DFT results

| compound | symmetry | case | method | remark | result |
|---|---|---|---|---|---|
| Al(dmap)Cl2 adsorbed on Al-terminated NiAl(100) | - | dmap: 1-dimethylamino-2-propoxide | optB88-vdW//rev-vdW-DF2 | the same calculation in rev-vdW-DF2 missed its lab check on binding energies | harmonic Gibbs free energy of adsorption at 10 Pa and 200 °C -1.24 eV; harmonic Gibbs free energy of adsorption at 10 Pa and 300 °C -0.94 eV; harmonic Gibbs free energy of adsorption at 10 Pa and 400 °C -0.65 eV |
| gallium nitride | - | O$_{\mathrm{N}}$–Mn$_{\mathrm{Ga}}$ center, charge 0, spin 5/2, about Cs symmetry, nucleus: Ga with 4 N at 1.91 to 1.97 Å, 3.19 Å from the atom with the most spin, mean of 2 alike | PBEsol on HSE06 geometries | - | ⁶⁹Ga quadrupolar coupling constant C$_{Q}$ -7.59 MHz; spin-up minus spin-down electron count in the atom's Voronoi cell 0.011 electrons |
| TiC | Fm-3m | interstitial N, most stable site, N takes a site of C and pushes that atom out, N next to 6 Ti, host C displaced off the lattice sites | DFT (r2SCAN) | - | lowest of the three local vibrational mode energies of N (host atoms fixed) 59 meV; N LVM energy (middle of 3 modes, fixed host) 60 meV; highest vibrational mode energy ħω of N (host atoms fixed) 80 meV |
| one incorporated water molecule, molecular or as an OH pair, in amorphous In-Ga-O with atomic ratio In:Ga = 3:1 | - | - | DD-PBE0 | a learned potential made the glass; not checked against measurements, and a related check on crystals missed | standard deviation over sites neighbouring voids of the molecule → 2 OH dissociation energy 0.40 eV |
| α-cristobalite SiO$_{2}$(101) with 4.9 single Si-OH groups per nm² | - | reaction O-VCl3* + H2O → O-VCl2(OH)* + HCl (co-reactant's ligand exchange; following O-H* + VCl4 → O-VCl3* + HCl; the grafted V is bonded to one O and one OH of the surface), 1.63 nm² surface cell | transition-state theory on r²SCAN+rVV10 | this method missed its lab check on barriers; the products lie above the transition state | log10 of the reaction rate per free site in s⁻¹ from the gas at 1 Torr and 300 °C 4.6; log10 of the reaction rate per free site in s⁻¹ from the gas at 1 Torr and 400 °C 4.2; log10 of the rate coefficient in s⁻¹ for crossing the barrier out of the adsorbed state at 100 °C 3.7; log10 of the rate coefficient in s⁻¹ for crossing the barrier out of the adsorbed state at 200 °C 5.6; log10 of the rate coefficient in s⁻¹ for crossing the barrier out of the adsorbed state at 300 °C 6.7; log10 of the rate coefficient in s⁻¹ for crossing the barrier out of the adsorbed state at 400 °C 7.6 |
| OH- and H-passivated Ge(100)-2×1 (one of each per dimer, OH lining one side of the row and H the other) | - | C atom (in C6H18N3Sn; bonded to 3 H and N; one of 6 alike) of the adsorbed product of the step O-H* + Sn(NMe2)4 → O-Sn(NMe2)3* + HNMe2, adsorbed at a surface density of 0.78 × 10¹⁴ per cm² | r²SCAN+rVV10 | the product may have lower forms | length of the shortest carbon–hydrogen bond 1.09 Å; largest bonded C–H distance 1.10 Å; C-N bond distance 1.45 Å; perpendicular height above the outermost heavy atom of the adsorbate-free substrate 1.9 Å |
| Mo/Mo via interface, bcc (001) on both sides, with 6.7 N atoms/nm² at the interface | - | bottom-to-top order, close-packed directions parallel | LAK + Landauer transport | the same calculation in r2SCAN missed its lab check on sharp joins of pure metals; an idealized interface | area-specific resistance 1.36 fΩ m²; average reflection probability R 62.2 %; G/A (Landauer) 0.4563 ×10¹⁵ S/m² |
| single In adatom at a triangular-microfacet step edge (B step) on the (111) face of Rh | - | - | transition-state theory on RPBE with PBEsol's prefactor | the same calculation in r2SCAN+rVV10 missed its lab check on barriers; only a scale, as the barrier is under 3 kT | k$_{terrace}$ per path for hopping (T = 25 °C) 1.8e+11 s⁻¹; k$_{terrace}$ per path for hopping (T = 100 °C) 2.6e+11 s⁻¹; k$_{terrace}$ per path for hopping (T = 250 °C) 4.1e+11 s⁻¹; k$_{terrace}$ per path for hopping (T = 400 °C) 5.2e+11 s⁻¹ |
| aluminum nitride | - | N$_{\mathrm{i}}$–Hf$_{\mathrm{Al}}$ center, ground-state configuration in each charge state | hybrid DFT (HSE06) | not checked against measurements | E(0/2-) - E$_{VBM}$ 4.36 eV; pressure coefficient of the energy separation from the VBM up to the (0/-2) level 1 meV/GPa; pressure coefficient of the (0/-2) transition level relative to the conduction band, as depth below the CBM 43 meV/GPa |
| cubic boron arsenide | F-43m, No. 216 | Si$_{\mathrm{B}}$–C$_{\mathrm{As}}$ center, charge 0, C3v symmetry, local vibrational mode: the 2nd highest of 9, 2-fold degenerate | PBEsol at r²SCAN's lattice | may lie within the host's longitudinal optical band | ω$_{harm}$ (64-site cell, 1 k-point) 784 1/cm |
| alpha-Al2O3 | R-3c | Si on Al's site next to interstitial O, charge 0, spin 1/2, about C1 symmetry, nucleus: O with 1 Si at 1.70 Å and 3 Al at 1.90 to 2.02 Å, 2.08 Å from the atom with the most spin | r²SCAN on HSE06 geometries | this charge is never the stable one; in a test radical the isotropic part was over 25% off the all-electron value | ¹⁷O isotropic hyperfine coupling constant -45.1 MHz; anisotropic ¹⁷O hyperfine coupling constant b (A∥ = a + 2b) -8.18 MHz |
| trinickel silicide | Pm-3m, No. 221 | interstitial tungsten (W$_{\mathrm{i}}$) diffusion | optB86b-vdW on r²SCAN geometries | not checked against measurements | activation energy for migration in three dimensions 1.55 eV; solution energy at the highest saddle point, relative to bulk W 6.19 eV |